Crystal, Space group, Functional, Remark, Excess enthalpy over a mechanical mixture of Ima2 CuC4N3 and Ima2 AuC4N3 [meV/atom]
CuAuC8N6, No. 8, PBEsol+D3, doubtful: it includes the strain energy of another functional's geometry, 14.04